Formula, Theory, Remark, Adsorption energy referenced to the isolated gas-phase atom (negative if bound) [eV]
a single Cu adatom on Cu(100) with Sb in a quarter of its top layer, RPBE, "the same calculation in r2SCAN+rVV10 missed its lab check on metal adatoms; the adatom is metastable, as it's lower once it enters or rearranges the surface; the added element's arrangement is assumed", -2.067